According to rev-vdW-DF2, GeF$_2$ (P2$_1$2$_1$2$_1$) (-4.5% biaxial strain in the (100) plane) has a first-shell F bond distance (max.) of 1.916 Å and a strain perpendicular to the (100) plane of 8.940 %.